Computed values

formula & space group & system & functional & remark & result \\
\hline
BaPbSn2O6 & Amm2 & +1% biaxial strain in the (001) plane & GGA-PBEsol & - & energy difference ΔE with respect to the unstrained lattice 2.455 meV/atom; average of the two in-plane principal stresses (tension taken as positive) 2.826 GPa \\
GeZr$_{2}$O$_{6}$ & C2 & - & GGA-PBE & - & lowest q = 0 optical phonon frequency ν$_{opt}$ (minus sign if imaginary) 66.99 cm-1 \\
CaSO4 & F-43m & +2% uniaxial strain along [111], other dimensions held & RPBE & doubtful & hole conductivity effective mass (directional harmonic mean) 4.178 m_0 \\
sodium yttrium sulfide & R-3m & - & DFT-LDA & - & calculated lowest direct band-gap energy E$_{dir}$ 2.872 eV \\
Gd$_{4}$Pt$_{15}$Pd & P4/mmm & - & PBE+U & - & formation energy per atom -0.72 eV per atom \\
Ti$_{5}$Nb$_{5}$Ge$_{6}$ & Amm2 & +1.2% uniaxial strain along [100] & CHGNet 0.3.0 (machine-learned potential) & - & energy difference ΔE with respect to the unstrained lattice 0.889 meV/atom; σ$_{uniaxial}$ (tensile > 0) 1.488 GPa \\
CrFeB$_{8}$ & P2/m & -1.2% biaxial strain in the (001) plane & GGA-PBEsol & - & maximum first-shell B–neighbour separation r$_{max}$ 2.213 Å; lattice strain perpendicular to the (001) planes 0.309 % \\
ordered PbZr$_{0.5}$Ti$_{0.5}$O$_{3}$ & P4mm & - & GGA-PBE & - & lattice parameter along the a axis 5.672 Å; lattice parameter c 4.433 Å; calculated density 7.561 g/cm3; mean NN distance 2.047 Å; d$_{min}$(Pb–first shell) 2.534 Å; maximum first-shell Pb–neighbour separation r$_{max}$ 2.534 Å \\